First-principles data

crystal & space group & method & result \\
\hline
Ta2Zn4O9 & P-3c1 & HSEsol & calculated minimum vertical gap between the valence and conduction bands 4.85 eV; calculated density 7.95 g/cm3; energy relative to the most stable decomposition products 34 meV per atom \\
CdRb2O2 & I4/mmm & HSE06 & calculated minimum vertical gap between the valence and conduction bands 3.03 eV \\
GeSiSe4 & I-4 & HSE06 & calculated minimum vertical gap between the valence and conduction bands 2.84 eV \\
Al10C3N6 & R3m & HSE06 & calculated minimum vertical gap between the valence and conduction bands 1.81 eV \\
ScBiO4 & P4/m & HSE06 & calculated minimum vertical gap between the valence and conduction bands 2.64 eV; calculated density 5.49 g/cm3; energy relative to the most stable decomposition products 132 meV per atom \\
Be3MgSiN4 & P21/m & HSE06 & calculated minimum vertical gap between the valence and conduction bands 4.33 eV \\
GaNaSi2O6 & Pbcn & HSE06 & calculated minimum vertical gap between the valence and conduction bands 6.37 eV \\
SrLi2SiO4 & Ama2 & HSE06 & calculated minimum vertical gap between the valence and conduction bands 6.70 eV; calculated density 3.59 g/cm3; energy relative to the most stable decomposition products 44 meV per atom \\